α-cristobalite SiO2(101) with 4.9 single silanols per nm², band of the Si-O stretch of OH bonded to Si (mixed with the motion of the slab's own bonds; bend of OH bonded to Si; 7 modes per cell) at the reacting site before the step Hf-O-H* + ZrCl4 → Hf-O-ZrCl3* + HCl (earlier: HfCl4 binds at O-H and loses Cl as HCl, then H2O replaces the grafted group's Cl with OH, releasing HCl (three times)), 1.6 nm² cell | rev-vdW-DF2 (remark: not checked against measurements) | surface-normal component of the infrared intensity per cell 440 km/mol